Computed values

formula, symmetry, case, functional, remark, midgap formation energy [eV]
HgCdS2, Pmn21, "In on Cd's site, in the growth that favours it most", r2SCAN+rVV10 with HSE06 band edges, -, -0.36
KCuZrS₃, "Cmcm, No. 63", "vacancy on the copper sublattice, under the most favorable growth conditions for the defect", r2SCAN with HSE06 band edges, -, -0.03
tungstenite (WS₂), "P6₃/mmc, No. 194", "hafnium-for-tungsten substitution, under the most favorable growth conditions for the defect", r2SCAN+rVV10 with HSE06 band edges, -, 1.16
Be₂Ge₂AsP₃, "C2, No. 5", "carbon-for-arsenic substitution, under the most favorable growth conditions for the defect", r2SCAN with HSE06 band edges, -, 1.88
BaTe₂, "I4/mcm, No. 140", "vacancy on the tellurium sublattice, under the most favorable growth conditions for the defect", r2SCAN+rVV10 with HSE06 band edges, -, 0.91
In(SeO3)(OH), P-1, "interstitial H, in the growth that favours it most", r2SCAN with HSE06 band edges, -, 0.82
Cu₂HgSiTeS₃, "Cm, No. 8", "vacancy on the mercury sublattice, under the most favorable growth conditions for the defect", r2SCAN with HSE06 band edges, further charges may be stable, 0.51
Rb₃Ac₂BiS₆, "C2/m, No. 12", "barium-for-rubidium substitution, Wyckoff position 4g (0, 0.33, 0), chemical potential limit giving the lowest defect formation energy", r2SCAN+rVV10 with HSE06 band edges, further charges may be stable, 0.43
RhSbAs, P21/c, "C on As's site, in the growth that favours it most", r2SCAN with HSE06 band edges, -, 3.71
Mg₂Zn₃SeS₄, "I4̄m2, No. 119", "hydrogen interstitial, under the most favorable growth conditions for the defect", r2SCAN with HSE06 band edges, -, 1.83
CdZn₄Te₄Se, "Imm2, No. 44", "vanadium-for-zinc substitution, 4d site at (0, 0.4, 0.03), at the chemical potential limit giving the lowest defect formation energy", r2SCAN+rVV10 with HSE06 band edges, -, 1.31
Ba2SiSe4, P21/m, "Si on Se's site, site 2e at 0.59 0.25 0.36, in the growth that favours it most", r2SCAN+rVV10 with HSE06 band edges, -, 2.92
epsilon-Bi₂O₃, -, "tin-for-bismuth substitution, under the most favorable growth conditions for the defect", r2SCAN with HSE06 band edges, -, 1.45
W₂MoSe₆, "P6̄m2, No. 187", "niobium-for-molybdenum substitution, under the most favorable growth conditions for the defect", r2SCAN+rVV10 with HSE06 band edges, -, -0.31
ZnIn₂TeSe₃, "P1, No. 1", "nitrogen-for-selenium substitution, under growth conditions most conducive to the defect, on the 1a site at (0.39, 0.92, 0.26)", r2SCAN+rVV10 with HSE06 band edges, further charges may be stable, 2.78
CdGa₄Sb₄Se, "R3m, No. 160", "antisite selenium on the antimony sublattice, under growth conditions most conducive to the defect, on the 3a site at (0, 0, 0.95)", r2SCAN+rVV10 with HSE06 band edges, -, 0.55